Simulation summary

Cu2ZnCl4 (P-42m, #111) | PET-OMat-S (machine-learned potential) | minimum optical phonon frequency ω_min at the Γ point (imaginary modes negative): 39.48 cm⁻¹
TaPt2 (Cmcm, #63), uniaxial [100] strain of -0.75% | hybrid DFT (HSE06) | calculated band gap: 0.00 eV
wurtzite Si0.5Ge0.5 (P63mc, #186) | WC | formation energy from the elements: 0.03 eV per atom
Ta3Cu2Al3 (P3m1) | DFT-PBEsol | intrinsic resistivity at 300 K: 83.0 μΩ cm
VRh2Cu (Ama2, #40) | hybrid DFT (HSE06) | formation energy from the elements: -0.30 eV per atom
In4S3SeTe2 (R3m, #160), cell parameters taken from Sb4S3SeTe2 | r2SCAN+D3(BJ) (remark: without LO-TO splitting) | top zone-centre optical mode: 253 cm⁻¹
GaAl4N2As3 (I-4m2) | PET-OMat-S (machine-learned potential) | mean atomic volume: 17.3 Å3/atom
WIr2Ni (I4/mmm, #139) | SevenNet-0 (machine-learned potential) | formation energy from the elements: -0.28 eV per atom
Cd2Zn4S3Se3 (P3m1, #156) | DFT (r2SCAN) | minimum optical phonon frequency ω_min at the Γ point (imaginary modes negative): 27.58 cm⁻¹
CdZn4S3Te2 (R3m, #160), +0.75% (11-20) biaxial strain | hybrid DFT (HSE06) | minimum optical phonon frequency ω_min at the Γ point (imaginary modes negative): 30.03 cm⁻¹
ordered HgGa0.5Al0.5 (C2/m, #12) | DFT (r2SCAN) (remark: without LO-TO splitting) | top zone-centre optical mode: 223 cm⁻¹
ordered Nb0.5Ta1.5Ru (Amm2, #38) | SevenNet-l3i5 (machine-learned potential) | θD from elastic constants: 198.3 K
Mo2Ag2Cu (I4mm, #107), P = 4 GPa | hybrid DFT (HSE06) | density of states within about 0.2 eV of the Fermi energy: 0.533 states/eV per atom
Zn2CdO3 (Immm) | DFT-PBEsol | density of states within about 0.2 eV of the Fermi energy: 0.105 states/eV per atom
Ni5AuSn2 (Amm2) | MACE-MPA-0 (machine-learned potential) (remark: without LO-TO splitting) | top zone-centre optical mode: 213 cm⁻¹
CdLaAuGa (F-43m, #216) | hybrid DFT (HSE06) (remark: without LO-TO splitting) | top zone-centre optical mode: 148 cm⁻¹
YTiAl4 (F-43m, #216) | MACE-MPA-0 (machine-learned potential) (remark: without LO-TO splitting) | top zone-centre optical mode: 419 cm⁻¹
W2Si3C5 (P3m1, #156) | hybrid DFT (HSE06) | calculated band gap: 0.00 eV
PbZn3TeSe3 (Pm, #6) | HISS | minimum optical phonon frequency ω_min at the Γ point (imaginary modes negative): 39.61 cm⁻¹
Zr3HfCN3 (I4mm) | DFT-PBEsol | mean atomic volume: 11.9 Å3/atom
In2Ga2S3Se (P3m1, #156), P = 4.5 GPa | rVV10 | calculated direct band gap: 0.655 eV
HfTaNbCu (F-43m), on the lattice of HfTaNbIr | hybrid DFT (HSE06) | density of states within about 0.2 eV of the Fermi energy: 0.657 states/eV per atom | average vF: 4.289 10⁵ m/s
Cs2TeO4 (I4/mmm, #139) | DFT-PBEsol | directional harmonic mean hole mass ⟨1/mh*⟩⁻¹: 1.638 m₀ | G_VRH: 29.13 GPa | VRH-averaged elastic modulus E: 69.95 GPa | elastic constant C11: 148.0 GPa | elastic constant C12: 24.89 GPa
ordered Cs0.75Rb0.25Au (Pm-3m, #221) | DFT-PBEsol | electron effective mass m*: 0.33 m₀